Computed values

Compound & Case & Functional & Remark & Core-level Ga 2p binding-energy shift (relative to its element's mean in the defect-free film) [eV] \\
\hline
amorphous Ga-Zn oxide (Ga:Zn = 2:1) & Ga atom (neighbours O at 1.81, 1.81, 1.82 and 2.00 Å; nearest metal Ga at 2.76 Å; 2.07 Å from the defect) at an O vacancy (charge +2; the missing O was bonded to 2 Ga and 1 Zn; nearest metals Ga at 2.1 Å, Zn at 2.1 Å, Ga at 2.5 Å, Zn at 2.8 Å and Ga at 3.1 Å) & LAK ΔSCF on r2SCAN geometries & not checked against measurements; a learned potential made the glass; includes a lasting rearrangement of the glass; without the cell's charged background, about 0.2 eV higher per unit of positive charge & 0.43 \\
non-crystalline Ga-Zn oxide of metal composition Ga:Zn = 1:1 & Ga atom (neighbours O at 1.78, 1.82 and 1.85 Å; H at 1.66 Å; nearest metal Zn at 2.75 Å; 1.66 Å from the defect) at an O vacancy holding one H (charge +1; as H on metal; the missing O was bonded to 2 Ga and 1 Zn; nearest metals Ga at 1.8 Å, Ga at 1.9 Å, Zn at 2.6 Å, Zn at 2.9 Å and Ga at 3.3 Å) & r2SCAN ΔSCF & not checked against measurements; a learned potential made the glass; without the cell's charged background, about 0.2 eV higher per unit of positive charge & -0.15 \\
amorphous Ga$_{2}$O$_{3}$ & Ga atom (neighbours O at 1.86, 1.95, 1.97 and 2.09 Å; H at 1.65 Å; nearest metal Ga at 2.95 Å; 1.65 Å from the defect) at an O vacancy holding one H (charge +1; as H on metal; the missing O was bonded to 3 Ga; nearest metals Ga at 1.9 Å, Ga at 2.1 Å, Ga at 2.1 Å, Ga at 3.0 Å and Ga at 3.2 Å) & HSE06 ΔSCF on r2SCAN geometries & not checked against measurements; a learned potential made the glass; without the cell's charged background, about 0.2 eV higher per unit of positive charge & -0.14 \\
non-crystalline Ga-Zn oxide of metal composition Ga:Zn = 1:2 & Ga atom (neighbours O at 1.84, 1.87, 1.88 and 1.88 Å; nearest metal Zn at 2.87 Å; 2.49 Å from the defect) at interstitial H (charge +1; as a hydroxyl; nearest metals Zn at 2.3 Å, Zn at 2.4 Å, Ga at 2.5 Å, Zn at 2.8 Å and Zn at 3.0 Å) & LAK ΔSCF on r2SCAN geometries & not checked against measurements; a learned potential made the glass; without the cell's charged background, about 0.2 eV higher per unit of positive charge & 0.36 \\
non-crystalline Ga-Zn oxide of metal composition Ga:Zn = 5:1 & Ga atom (neighbours O at 1.90, 1.93, 2.00 and 2.08 Å; H at 1.63 Å; nearest metal Ga at 2.85 Å; 1.63 Å from the defect) at interstitial H (charge -1; as H on metal; nearest metals Ga at 1.6 Å, Ga at 1.6 Å, Ga at 2.9 Å, Ga at 3.0 Å and Ga at 3.3 Å) & r2SCAN ΔSCF & not checked against measurements; a learned potential made the glass; usually not the lowest form at this charge; without the cell's charged background, about 0.2 eV higher per unit of positive charge & -0.02 \\